First-principles data

Q: What does spin-polarized r²SCAN+rVV10 on geometries relaxed without spin give for a short-circuited TiN(111)/HfO2(001)/TiN(111) capacitor with a polar Pca2_1 film and Ti-terminated electrodes (8 cation planes thick, rock-salt TiN strained to fit the film, abrupt single-domain model, polarization counted from cubic fluorite, with 1 O added for each outermost cation at its top interface, at the bottom electrode) (remark: the same calculation in r2SCAN+rVV10 missed its lab check; includes any change in the interface's bonding)?
A: The change in the interfacial barrier E_C − E_F on ferroelectric switching (P away from minus toward the electrode) is -0.23 eV.

Task: estimate the PBEsol on r²SCAN+rVV10 geometries result for a capacitor at V = 0 (film: wurtzite Al0.67Sc0.33N (0001), both electrodes: TiN (111) with Ti termination) (8 cation planes thick, ordered alloy with zigzag chains of the rarer cation, rock-salt TiN strained to fit the film, abrupt single-domain model, with 1 N removed and 1 O added for each outermost cation at its top interface, at the bottom electrode) (remark: the same calculation in r2SCAN+rVV10 missed its lab check; the electrode is strained by up to 5.6%; a band edge is near the Fermi level in r2SCAN+rVV10, so carriers may spill into the film; includes any change in the interface's bonding).
Answer: change in the interfacial barrier E_C − E_F on ferroelectric switching (P away from minus toward the electrode) -1.16 eV

Q: What does TASK on r²SCAN+rVV10 geometries give for an MFM capacitor at V = 0 (film: Pca21 Hf0.5Zr0.5O2 (001), both electrodes: Mo (110)) (8 cation planes thick, ordered alloy, bcc Mo strained to fit the film, abrupt single-domain model, polarization counted from cubic fluorite, with Zr in place of all the outermost cations at its top interface, at the top electrode) (remark: the same calculation in r2SCAN+rVV10 missed its lab check; includes any change in the interface's bonding)?
A: The change in the interfacial barrier E_C − E_F on ferroelectric switching (P away from minus toward the electrode) is -0.41 eV.

Task: estimate the PBEsol with a finer k-mesh on r²SCAN+rVV10 geometries result for a shorted MIM capacitor with a wurtzite Al0.67Sc0.33N(0001) dielectric and Mo(110) electrodes (8 cation planes thick, ordered alloy with zigzag chains of the rarer cation, bcc Mo strained to fit the film, abrupt single-domain model, with Sc in place of all the outermost cations at its top interface, at the top electrode) (remark: the same calculation in r2SCAN+rVV10 missed its lab check; carriers spilled into the film in r2SCAN+rVV10, so barriers and fields reflect a pinned band edge, not the interface; includes any change in the interface's bonding).
Answer: change in the interfacial barrier E_C − E_F on ferroelectric switching (P away from minus toward the electrode) -2.36 eV

Q: What does LDA on r²SCAN+rVV10 geometries give for a short-circuited TiN(111)/Hf0.5Zr0.5O2(001)/TiN(111) capacitor with a polar Pca2_1 film and Ti-terminated electrodes (8 cation planes thick, ordered alloy, rock-salt TiN strained to fit the film, abrupt single-domain model, polarization counted from cubic fluorite, with Zr in place of all the outermost cations at its top interface, at the top electrode) (remark: the same calculation in r2SCAN+rVV10 missed its lab check; a band edge may be pinned at the Fermi level; electrons in the film probably pin an interface's barrier; includes any change in the interface's bonding)?
A: The change in the interfacial barrier E_C − E_F on ferroelectric switching (P away from minus toward the electrode) is 0.51 eV.

Q: What does LDA on r²SCAN+rVV10 geometries give for an MFM capacitor at V = 0 (film: Pca21 HfO2 (001), both electrodes: Mo (110)) (8 cation planes thick, bcc Mo strained to fit the film, abrupt single-domain model, polarization counted from cubic fluorite, with 1/2 O removed for each outermost cation at its top interface, at the bottom electrode) (remark: the same calculation in r2SCAN+rVV10 missed its lab check; includes any change in the interface's bonding)?
A: The change in the interfacial barrier E_C − E_F on ferroelectric switching (P away from minus toward the electrode) is -0.70 eV.

Task: estimate the LDA on r²SCAN+rVV10 geometries result for a shorted capacitor of wurtzite ZnO (0001) between IrAl(110) electrodes (8 cation planes thick, CsCl-type IrAl strained to fit the film, abrupt single-domain model) (remark: the same calculation in r2SCAN+rVV10 missed its lab check; the electrode is strained by up to 6.5%; an electrode reconstructed; a band edge is near the Fermi level in r2SCAN+rVV10, so carriers may spill into the film; includes any change in the interface's bonding).
Answer: change in the interfacial barrier E_C − E_F on ferroelectric switching (P away from minus toward the electrode) -0.30 eV

Q: What does PBEsol with a finer k-mesh on r²SCAN+rVV10 geometries give for a shorted capacitor of wurtzite Zn0.67Mg0.33O (0001) between Rh(111) electrodes (8 cation planes thick, ordered alloy with zigzag chains of the rarer cation, fcc Rh strained to fit the film, abrupt single-domain model) (remark: the same calculation in r2SCAN+rVV10 missed its lab check; a band edge is near the Fermi level in r2SCAN+rVV10, so carriers may spill into the film; includes any change in the interface's bonding)?
A: The change in the interfacial barrier E_C − E_F on ferroelectric switching (P away from minus toward the electrode) is -0.56 eV.

Q: What does PBEsol on r²SCAN+rVV10 geometries give for an MFM capacitor at V = 0 (film: Pca21 ZrO2 (001), both electrodes: Mo (110)) (8 cation planes thick, bcc Mo strained to fit the film, abrupt single-domain model, polarization counted from cubic fluorite, with 1/2 O removed and 1/2 F added for each outermost cation at its top interface, at the bottom electrode) (remark: the same calculation in r2SCAN+rVV10 missed its lab check; includes any change in the interface's bonding)?
A: The change in the interfacial barrier E_C − E_F on ferroelectric switching (P away from minus toward the electrode) is 0.02 eV.

Q: What does LDA on r²SCAN+rVV10 geometries give for an MFM capacitor at V = 0 (film: Pca21 Hf0.5Zr0.5O2 (111), both electrodes: Ru (0001)) (6 cation planes thick, ordered alloy, hcp Ru strained to fit the film, abrupt single-domain model, polarization counted from cubic fluorite, with Sc in place of all the outermost cations and 1/2 O removed for each outermost cation at its top interface, at the bottom electrode) (remark: the same calculation in r2SCAN+rVV10 missed its lab check; includes any change in the interface's bonding)?
A: The change in the interfacial barrier E_C − E_F on ferroelectric switching (P away from minus toward the electrode) is -0.15 eV.